Compound, Case, Theory, Remark, Result
HCOO adsorbed on Ir(111) precovered with 7.8 Cl per nm², 1.03 nm² cell, r2SCAN+rVV10//rev-vdW-DF2, the same calculation in rev-vdW-DF2 missed its lab check on clean surfaces; the search may have missed a lower arrangement of the layer, E_f [H2O(g)/CH4(g)/H2(g) reference] 2.12 eV; adsorption energy relative to that on the clean surface (positive = destabilized) 0.99 eV
interstitial H near the interfaces of Hf0.5Zr0.5O2 on an interfacial SiO2 layer on Si(001), "0.7 Å into the amorphous SiO2 from interface 1, the upper (001) face of Si against SiO2, bonded to 2 Si at charge +1, bonded to 1 Si at charge -1, Fermi level at the VBM of Si, against H2 molecules", HSE06, one site in one model; its depth differs with its charge; not checked against measurements, formation energy (q = +1) 0.52 eV
atomic N on PF3-precovered Ru(0001) (2.9 PF3/nm²), lateral cell area: 1.02 nm², rev-vdW-DF2, this method missed its lab check on clean surfaces, formation energy w.r.t. NH3(g) + H2(g) -0.31 eV; adsorption energy relative to that on the clean surface (positive = destabilized) 0.06 eV
interstitial O near the interface of amorphous HfO2 on amorphous InGa3Zn2O8, "3.4 Å into the amorphous HfO2 from interface 2, bonded to 2 Hf + 1 O at charge +2, bonded to 3 Hf at charge -2, Fermi level at the VBM of amorphous InGa3Zn2O8, against O2 molecules", HSE06, one site in one model; includes a wider rearrangement of the stack; not converged with the cell's size; not checked against measurements, formation energy (q = +1) -0.48 eV
P_In defect near the interface between Al2O3 and In-terminated InP(001), "3.0 Å into the InP from interface 1, the upper cation-terminated (001) face of InP against Al2O3, at a site bonded to 4 P, Fermi level at the VBM of InP, against black P and tetragonal In", HSE06, one site in one model; includes a wider rearrangement of the stack; not converged with the cell's size; a hybrid's energy for a metal is a doubtful reference; not checked against measurements, formation energy (q = 0) 2.04 eV
self-trapped holes (a peroxide at charge +2) in amorphous In-Ga oxide (In:Ga = 1:5), "on atoms up to a few Å from a valence-band-edge O atom initially bound to Ga at 1.85 and 1.90 Å and to In at 2.23 Å, Fermi energy at the conduction band edge, with respect to the perfect film", HISS, "a learned potential made the glass; not checked against measurements, and a related check on crystals missed; a single hole may be bound too weakly; one site in one model", "defect formation energy, q = +1 3.22 eV"
atomic O on O-precovered Rh(211) (5.6 O/nm²), lateral cell area: 1.78 nm², r2SCAN+rVV10//rev-vdW-DF2, "the same calculation in rev-vdW-DF2 missed its lab check on clean surfaces; the layer rearranges into a higher form than its reference, and a lower one may exist; the slab's lower magnetic state isn't used", formation energy w.r.t. H2O(g) + H2(g) 0.80 eV
interstitial O atom near the interface of a SiO2 layer on Si(111), "0.7 Å into the Si from interface 2, bonded to 2 Si at charge 0 and to 2 Si at charge -2, EF at the Si VBM, vs. O2 molecules", HISS, one site in one model; its rebonding leaves an atom further out short of a bond; its depth differs with its charge; not checked against measurements, formation energy (q = -1) 0.27 eV; formation energy (q = -2) 1.98 eV